Computed values

MgCdTe2 (P-4m2), Li substituting for Mg, 1 in 8 by PET-OMat-S (machine-learned potential) → substitution energy 0.3 eV
GaAlNAs (P3m1), neutral Al-on-Ga antisite, 36-atom cell, from the pure elements by PBE+D3(BJ) (remark: doubtful: it includes the strain energy of another functional's geometry) → defect formation energy -1.1 eV
copper oxide (Cu2O) (Pn-3m), (111)-oriented surface, 12.1 Å film by r²SCAN → EA 4.1 eV; vs expt.: Cu2O (Pn-3m): electron affinity = 3.1 eV (approximate value)
ZrTiNTe2, Zr-site Hf (HfZr) in a sheet, 1 in 7 by GGA-PBEsol → DOS near EF (about ±0.4 eV) 0.450 states/eV per atom
intermetallic CoFe (Pm-3m), (110)-oriented surface, 5.9 Å film by GGA-PBEsol → workfunction 5.0 eV
ordered In0.5Al0.5P (Cm) by GGA-PBEsol → formation enthalpy -0.4 eV per atom
ordered CdS0.25Se0.25Te0.5 (R3m), neutral S-on-Se antisite defect (SSe), 32-atom cell, from the pure elements by PBE+D4 → defect formation energy -0.2 eV
ordered Ga0.5Al0.5As0.5P0.5 (I212121) by GGA-PBE → mean nearest-neighbour (NN) distance of arsenic for a coordination number of 4 2.475 angstrom